Simulation summary

| Compound | Space group | Theory | Remark | Result |
|---|---|---|---|---|
| Li2HPSe4 | P1 | PET-OMat-S (machine-learned potential) | - | shear modulus (Hill average) 8.26 GPa; Young's modulus (Hill average) 21.27 GPa; Poisson's ratio (Hill average) 0.288; longitudinal speed of sound in a polycrystal 2.879 km/s; transverse speed of sound in a polycrystal 1.572 km/s; elastic Debye temperature 185.0 K |
| KRhBr6 | R-3 | BEEF-vdW | doubtful: a missing or small moment may come from starting with too little spin, or none | density of states within about 0.2 eV of the Fermi level 1.311 states/eV per atom |
| YSi3 | I4/mmm | HISS | - | calculated band gap 0.00 eV |
| CrNiF6 | R-3 | PBEsol+SOC | - | net moment 0.00 μB per atom |